Simulation summary

According to GFN1-xTB (tight binding), 2H-SiC has a G_H of 132.9 GPa, an E_Hill of 327.2 GPa, an elastic stiffness coefficient c11 of 396.5 GPa, an elastic stiffness coefficient c12 of 121.8 GPa, an elastic stiffness coefficient c13 of 80.00 GPa and an elastic stiffness coefficient c33 of 469.3 GPa. As measured, SiC (phase not stated) has a Young's modulus of 420 GPa (297 K, CVD). As measured, SiC (α, P63mc) has a shear modulus of 177 GPa (ceramic, sintered).
At the DFT-PBE level, Ba2ZrTiS6 in P-3m1 (remark: doubtful: it includes the strain energy of another functional's geometry) shows a ΔE_f of -1.72 eV/atom.
According to DFT-PBEsol, HfZr3O8 in P-4m2, No. 115 has a ΔE_f of -3.57 eV/atom.
According to DFT-PBE, AgInBr2 in P-3m1, No. 164 (+1.5% biaxial strain in the (0001) plane) has a volume per atom of 30.7 A^3/atom.
According to rev-vdW-DF2, MnSnN2 in P3m1, No. 156 (-1.5% biaxial strain in the (0001) plane) has a net spin moment of 0.54 Bohr magnetons per atom.
At the DFT-PBE level, PbFCl-type BaFCl (remark: without LO-TO splitting) shows a top zone-centre optical mode of 269 cm⁻¹.
At the DFT-PBEsol level, ZrTaNb2N4 in Pmm2 (-2% biaxial strain in the (001) plane) shows a theoretical VBM–CBM gap of 0.00 eV.
According to DFT-PBE, InAlPAs in P3m1 has a volume per atom of 25.0 A^3/atom.